Computed values

With r2SCAN, we obtain for C15 LuCo$_2$ a formation energy of -0.20 eV/atom.

Calculations on orthorhombic ScFe$_5$Ga$_7$ in Imm2 with r2SCAN yield a formation energy of -0.25 eV/atom.

Calculations on orthorhombic PuCoAl in Amm2 with r2SCAN yield a formation energy of -0.29 eV/atom.

With r²SCAN+U, we obtain for orthorhombic TiTaO$_4$ in Cmmm a formation energy of -3.19 eV/atom.

With r2SCAN, we obtain for cubic CsPd$_2$F$_6$ in Fd$\bar{3}$m a formation energy of -1.85 eV/atom.

With r2SCAN, we obtain for ScTi2 in Cmcm a formation energy of 0.06 eV/atom.

Calculations on orthorhombic BaAs$_2$Te$_4$ in Fdd2 with r²SCAN+rVV10 yield a formation energy of -0.53 eV/atom.

With r2SCAN, we obtain for cubic Ti$_6$In$_2$C in Fm$\bar{3}$m a formation energy of -0.42 eV/atom.

With r²SCAN+rVV10, we obtain for triclinic C$_{13}$H$_6$S$_{12}$ in P$\bar{1}$ a formation energy of 0.24 eV/atom.

Calculations on monoclinic K$_3$MnU$_2$Se$_6$ in C2/m with r²SCAN+rVV10 yield a formation energy of -1.49 eV/atom.

With r²SCAN+rVV10, we obtain for trigonal La2AsBr2 in #164 a formation energy of -2.05 eV/atom.

Calculations on hexagonal MgTi$_4$GaN$_2$ in P$\bar{6}$m2 with r2SCAN yield a formation energy of -1.17 eV/atom.

With r²SCAN+U+rVV10, we obtain for trigonal RbBiMnI$_6$ in P312 a formation energy of -0.86 eV/atom.

With r2SCAN, we obtain for trigonal La$_2$PH$_3$ in P$\bar{3}$m1 a formation energy of -1.10 eV/atom.

With r2SCAN, we obtain for TlCd2SbO6 in R3 a formation energy of -1.28 eV/atom.

With r²SCAN+rVV10, we obtain for tetragonal Cd$_2$SnGeAs$_4$ in I$\bar{4}$2m a formation energy of -0.11 eV/atom.

Calculations on trigonal CaLaCo in P$\bar{3}$m1 with r2SCAN yield a formation energy of -0.03 eV/atom.

Calculations on rhombohedral SrNi$_2$P in R$\bar{3}$m with r2SCAN yield a formation energy of -0.62 eV/atom.

With r2SCAN, we obtain for hexagonal ErCd$_2$ in P6/mmm a formation energy of -0.36 eV/atom.

Calculations on orthorhombic thallium(III) sulfide (Tl$_2$S$_3$) in Cmc2$_1$ with r²SCAN+rVV10 yield a formation energy of -0.25 eV/atom.

With r2SCAN, we obtain for tetragonal Mn$_3$Pd$_{12}$Ag in P4/mmm a formation energy of -0.28 eV/atom.

Calculations on monoclinic K$_2$Cu$_2$NpSe$_4$ in C2/m with r²SCAN+rVV10 yield a formation energy of -1.20 eV/atom.

Calculations on KNa2Ni2O4 in P21/c with r²SCAN+U yield a formation energy of -1.33 eV/atom.

With r2SCAN, we obtain for rhombohedral Mg$_3$Cu$_2$ in R$\bar{3}$ a formation energy of -0.01 eV/atom.